First-principles data

Compound	Space group	System	Method	Remark	Result
O₈Si₃Sn	Cmmm, No. 65	sheared by +1.12% between the [010] and [001] axes	r²SCAN	-	mean electron effective mass 0.37 m_e
SnGe2SiO8	Immm	-	HSE06@PBE	-	calculated band gap 3.66 eV
HZO	I4₁/a, No. 88	-	optB88-vdW	doubtful: it includes the strain energy of another functional's geometry	energy relative to the Pmmn structure 0.89 meV/atom
zirconium titanium silicide ZrTiSi₂	Cmmm, No. 65	-	WC	doubtful	mean Fermi velocity 3.600 10⁵ m/s